DFT results

CoCuPd2 (space group P-6m2) by r²SCAN -> mean atomic volume 13.3 Å³ per atom
Ir2O7W (space group P21/c) by r2SCAN+rVV10 (remark: the magnetic order is undecided) -> magnetic moment 0.00 μ_B/atom
calcite-type AlBO3 (space group R-3c) by QSGW with the vertex -> E_g (QSGW with vertex corrections) 10.26 eV, smallest direct gap in vertex-corrected quasiparticle self-consistent GW 10.37 eV
In27As24S4 (space group R3) by r2SCAN+rVV10 -> elastic shear modulus 23 GPa, Young modulus 60 GPa
AlCrFO4 (space group P4/n) by r2SCAN+rVV10 -> ρ 3.60 g/cm^3, decomposition energy ΔE_d (compound minus competing phases) -3 meV per atom, energy of cohesion 5.35 eV atom⁻¹
Sc2SnO4 (space group C2/c) by r2SCAN+rVV10 -> magnetic moment 0.00 μ_B/atom
Hf2O5Sr (space group Cmmm) by r²SCAN -> ρ 7.93 g/cm^3, decomposition energy ΔE_d (compound minus competing phases) 106 meV per atom, energy of cohesion 7.19 eV atom⁻¹
gamma-BrCu by r²SCAN -> B_0 50 GPa; vs expt.: bulk modulus = 39 GPa (zincblende)
La2O7Tc2 (space group Fd-3m) by r²SCAN -> energy gain ΔE of the lowest spin order identified, collinear or noncollinear, vs. the candidate's own order 0.0 meV per magnetic atom, stabilisation energy of non-collinear magnetic order at fixed crystal structure 0.0 meV per magnetic atom, noncollinear stabilization energy relative to the most stable collinear configuration 0.0 meV per magnetic atom, noncoplanar stabilization energy relative to the most stable coplanar or collinear spin configuration 0.0 meV per magnetic atom, energy of the FM state above the lowest magnetic order (collinear or noncollinear) 71 meV per magnetic atom, μ₀M (noncollinearity allowed) 0.00 T
B2MgO4 (space group Pccn) by HSE -> calculated minimum direct band gap 7.81 eV
O5TaY2 (space group Immm) by r²SCAN -> magnetic moment 0.00 μ_B/atom
NiTh5N4 (space group Cmcm) by r²SCAN -> mean atomic volume 18.0 Å³ per atom
AlBBe (space group F-43m) by r²SCAN -> ρ 2.56 g/cm^3, decomposition energy ΔE_d (compound minus competing phases) -31 meV per atom, energy of cohesion 4.61 eV atom⁻¹
Se7WZr2 (space group Pm) by r2SCAN+rVV10 -> ρ 6.82 g/cm^3, energy of cohesion 5.03 eV atom⁻¹, density of states at the Fermi level 0.102 per eV per atom
O6TiZr2 (space group P212121) by r²SCAN -> mean atomic volume 11.8 Å³ per atom
BaInSi2Y3 (space group Pnma) by r²SCAN (remark: the magnetic order is undecided) -> highest magnetic moment on any atom 0.16 μB, magnetisation μ_0M 0.06 T, abs(P(E_F)) 18 %, energy change from FM to the most stable non-FM ordering 0.0 meV per magnetic atom
NaCr2W2OF11 (space group C2) by r2SCAN+U -> highest magnetic moment on any atom 2.24 μB, magnetisation μ_0M 0.00 T, energy change from FM to the most stable non-FM ordering -42 meV per magnetic atom
Cr7Ge (space group Pmma) by r²SCAN -> ρ 6.93 g/cm^3, decomposition energy ΔE_d (compound minus competing phases) 18 meV per atom, energy of cohesion 3.52 eV atom⁻¹, density of states at the Fermi level 0.35 per eV per atom
As2Au4Cl3Cu14Li5(0 0 1) slab (space group P4/mmm) by r²SCAN -> surface energy 0.22 J m-2
V2Mn (space group I4/mmm) by r²SCAN -> ρ 7.02 g/cm^3, decomposition energy ΔE_d (compound minus competing phases) 13 meV per atom, energy of cohesion 4.33 eV atom⁻¹, density of states at the Fermi level 0.49 per eV per atom
ordered InTe0.5Se2.5 (space group P-3m1) by r2SCAN+rVV10 -> formation energy -0.27 eV atom⁻¹
Fe2GaO6Rb3 (space group P21) by r²SCAN -> elastic shear modulus 22 GPa, Young modulus 60 GPa
Mn3Si (space group Pm-3n) by OFR2 -> ρ 7.35 g/cm^3, density of states at the Fermi level 0.77 per eV per atom; vs expt.: Mn3Si (Fm-3m): density = 6.72 g/cm³
ordered Cs4Te0.5S0.5 (space group Fm-3m) by r2SCAN+rVV10 -> magnetic moment 0.00 μ_B/atom